Simulation summary

When Y6C2NO3 [C2/m] (at 2 GPa) is calculated with DFT-PBEsol (remark: without LO-TO splitting), the highest phonon wavenumber at q = 0 (without LO–TO splitting) is 562 cm-1.